We ran GGA-PBEsol on Ti2Zr (P6/mmm) (under biaxial strain of +1.5% in the (0001) plane, other dimensions fixed) and found that its softest optical mode frequency at q = 0 (negative if unstable) is 110.9 cm^-1.
When WC-type MoN (P-6m2) (-3% biaxial strain in the (10-10) plane, other dimensions held) is calculated with SevenNet-0 (machine-learned potential), the softest optical mode frequency at q = 0 (negative if unstable) is 321.5 cm^-1.
We ran EAM (force field) on Co4Fe3Pt (Cmmm) (remark: doubtful: it relaxed to a cell whose proportions differ from the given one's by over 8%) and found that its softest optical mode frequency at q = 0 (negative if unstable) is 78.57 cm^-1.
We ran PET-OMAD-S (machine-learned potential) on Cd3Pd (Pm-3m) and found that its softest optical mode frequency at q = 0 (negative if unstable) is 106.7 cm^-1.
When In4PSb3 (Pmm2) is calculated with MACE-MPA-0 (machine-learned potential), the softest optical mode frequency at q = 0 (negative if unstable) is 39.44 cm^-1.
When TiTa5C6 (P-3m1) is calculated with PET-OMAD-S (machine-learned potential), the softest optical mode frequency at q = 0 (negative if unstable) is 70.48 cm^-1.
When marcasite-type RuSb2 (-2.4% (001) biaxial strain) is calculated with PET-MAD-S 1.6+D3(BJ) (machine-learned potential), the softest optical mode frequency at q = 0 (negative if unstable) is 96.30 cm^-1.
When tetragonal InLiO2 (at a pressure of 10 GPa) is calculated with GGA-PBEsol, the softest optical mode frequency at q = 0 (negative if unstable) is 145.5 cm^-1, the mean high-frequency relative permittivity is 4.363, the isotropically averaged refractive index n(λ → ∞) is 2.089 and the ne − no is -0.038.
We ran r²SCAN on B2 RuSi (+1.5% (110) biaxial strain) and found that its softest optical mode frequency at q = 0 (negative if unstable) is 186.3 cm^-1.
When a sheet of MoSe2 (+2.4% uniaxial strain in its plane, at right angles to a shortest lattice vector) is calculated with Stillinger-Weber (force field), the softest optical mode frequency at q = 0 (negative if unstable) is 166.2 cm^-1.
We ran rigid-ion Morse (force field) on ordered Mg0.5Zn0.5O (R-3m) (-1% (0001) biaxial strain) and found that its softest optical mode frequency at q = 0 (negative if unstable) is 203.3 cm^-1.
We ran GGA-PBE on GeO6Ti2 (C2) and found that its softest optical mode frequency at q = 0 (negative if unstable) is 82.86 cm^-1.
We ran GGA-PBE on NiAl2 (Immm) and found that its softest optical mode frequency at q = 0 (negative if unstable) is 198.1 cm^-1.
When Li3P (P6/mmm) is calculated with GGA-PBEsol (remark: doubtful), the softest optical mode frequency at q = 0 (negative if unstable) is 66.92 cm^-1.
We ran GGA-PBE on N2SiZn (P3m1) (under biaxial strain of +2.4% in the (0001) plane, other dimensions fixed) and found that its softest optical mode frequency at q = 0 (negative if unstable) is 167.5 cm^-1.
When Co2Hf (Fd-3m) is calculated with PET-OMAD-S (machine-learned potential), the softest optical mode frequency at q = 0 (negative if unstable) is 108.4 cm^-1.
When BNb4PTe2 (P-3m1) is calculated with SevenNet-l3i5 (machine-learned potential), the softest optical mode frequency at q = 0 (negative if unstable) is 54.54 cm^-1.
When Co2PtNi (Pmmm) is calculated with PET-OMat-S (machine-learned potential), the softest optical mode frequency at q = 0 (negative if unstable) is 112.9 cm^-1.
When HfO6SnSr2 (Fm-3m) is calculated with MACE-MPA-0 (machine-learned potential), the softest optical mode frequency at q = 0 (negative if unstable) is -160.1 cm^-1.
When LiScF4 (R-3m) is calculated with GGA-PBE, the softest optical mode frequency at q = 0 (negative if unstable) is -154.7 cm^-1, the mean high-frequency relative permittivity is 2.478, the isotropically averaged refractive index n(λ → ∞) is 1.574 and the ne − no is 0.028.
When Sb2Se2Te (R-3m) (+3% (0001) biaxial strain) is calculated with PBE+D3, the softest optical mode frequency at q = 0 (negative if unstable) is 45.93 cm^-1.
When Cd4Se7Zn3 (Imm2) is calculated with Stillinger-Weber (force field), the softest optical mode frequency at q = 0 (negative if unstable) is 47.20 cm^-1.
We ran DFT-LDA on HfO2 (P42/nmc) (+0.75% biaxial strain in the (001) plane) and found that its softest optical mode frequency at q = 0 (negative if unstable) is 101.2 cm^-1 and its mean high-frequency relative permittivity is 5.174. When unstrained HfO2 (phase not stated) is measured, the electronic permittivity is 4 (refractive index squared).
When cubic GeMg2 (constrained to the Mg2Si lattice) is calculated with r²SCAN, the softest optical mode frequency at q = 0 (negative if unstable) is 227.9 cm^-1.
We ran MACE-MPA-0 (machine-learned potential) on BaNbO6SrTi (Pmmm) and found that its softest optical mode frequency at q = 0 (negative if unstable) is -102.7 cm^-1.
When CuHgNaTe2 (P-4m2) is calculated with GGA-PBEsol, the softest optical mode frequency at q = 0 (negative if unstable) is 27.51 cm^-1.
When ordered In0.5Al0.5As0.5Sb0.5 (P3m1) is calculated with MACE-MPA-0 (machine-learned potential), the softest optical mode frequency at q = 0 (negative if unstable) is 49.60 cm^-1.
We ran SevenNet-0 (machine-learned potential) on ordered In0.5Ga0.5SnO3 (R3) and found that its softest optical mode frequency at q = 0 (negative if unstable) is 78.26 cm^-1.
We ran MACE-MPA-0 (machine-learned potential) on zinc blende CdSe (F-43m) (-1% (001) biaxial strain) and found that its softest optical mode frequency at q = 0 (negative if unstable) is 146.7 cm^-1.
We ran GGA-PBEsol on F2HfTe (P4/mmm) (under biaxial strain of +2% in the (001) plane, other dimensions fixed) and found that its softest optical mode frequency at q = 0 (negative if unstable) is -63.17 cm^-1.
We ran GGA-PBE on rhombohedral Cl3CsGe (R3m) (+1.5% uniaxial deformation along [1-100]) and found that its softest optical mode frequency at q = 0 (negative if unstable) is 25.21 cm^-1.
We ran DFT-LDA on GaP (P6_3mc) (constrained to the GaAs lattice) and found that its softest optical mode frequency at q = 0 (negative if unstable) is 84.85 cm^-1.